1. HfGaAl (space group P4/nmm), Sn substituting for Ga, 1 in 8: BEEF-vdW density of electronic states g(E) within roughly 0.4 eV on either side of the Fermi level 0.432 states/eV per atom
2. RbCo2Se2 (space group I4/mmm): GGA-PBEsol density of electronic states g(E) within roughly 0.4 eV on either side of the Fermi level 0.863 states/eV per atom, spin polarization P close to the Fermi level 23.17 %, modulus of rigidity (Hill average) 30.25 GPa, aggregate Young's modulus Y (VRH) 75.10 GPa, elastic modulus C11 104.5 GPa, elastic modulus C12 28.71 GPa
3. Ta-Ti-Fe compound Ta5TiFe2 (space group P-4m2, No. 115): HSE density of electronic states g(E) within roughly 0.4 eV on either side of the Fermi level 0.618 states/eV per atom
4. Au-Ag-In compound AuAg5In2 (space group Pbam, No. 55), Cu at the Ag position (site 3 of 3), substituted fraction x = 1/20: HSE density of electronic states g(E) within roughly 0.4 eV on either side of the Fermi level 0.246 states/eV per atom
5. zirconium tantalum carbide Zr3Ta5C8 (space group C2/m, No. 12): LDA (VWN) density of electronic states g(E) within roughly 0.4 eV on either side of the Fermi level 0.284 states/eV per atom
6. La-Ni-Ga compound La2Ni2Ga (space group P4/mbm, No. 127): r²SCAN density of electronic states g(E) within roughly 0.4 eV on either side of the Fermi level 0.684 states/eV per atom
7. V-Ga-Sn compound V12Ga3Sn (space group Pmmm, No. 47), neutral vacancy on the vanadium sublattice (site 4 of 5), calculated in a cell of 32 atoms: HSE density of electronic states g(E) within roughly 0.4 eV on either side of the Fermi level 0.884 states/eV per atom
8. Sr2CaRuO6 (space group P21/c), Bi substituting for Ru, 1 in 4: GAM density of electronic states g(E) within roughly 0.4 eV on either side of the Fermi level 0.305 states/eV per atom, spin polarization P close to the Fermi level 84.63 %, net spin magnetic moment per cell 5 Bohr magnetons, maximum local spin moment 1.174 Bohr magnetons
9. V-W-Ir-Rh compound VWIrRh5 (space group Amm2, No. 38): r²SCAN density of electronic states g(E) within roughly 0.4 eV on either side of the Fermi level 0.645 states/eV per atom, modulus of rigidity (Hill average) 157.5 GPa, aggregate Young's modulus Y (VRH) 403.5 GPa, ΔH_mix relative to W2IrRh5 (Amm2) and V2IrRh5 (Amm2) -3.776 meV/atom, ν_H 0.281, longitudinal wave speed c_L in a polycrystal 6.047 km/s
10. Sc2IrCu (space group Fm-3m): HSE density of electronic states g(E) within roughly 0.4 eV on either side of the Fermi level 0.461 states/eV per atom
11. IrCoGe2 (space group Fm-3m), Si substituting for Ge, 1 in 16: BEEF-vdW (remark: doubtful: the average over energy may be far from the value at the Fermi level itself, and can even change the other way) density of electronic states g(E) within roughly 0.4 eV on either side of the Fermi level 0.590 states/eV per atom, spin polarization P close to the Fermi level -26.15 %
12. calcium palladium arsenide Ca2Pd6As3 (space group P31m, No. 157): r²SCAN+SOC density of electronic states g(E) within roughly 0.4 eV on either side of the Fermi level 0.319 states/eV per atom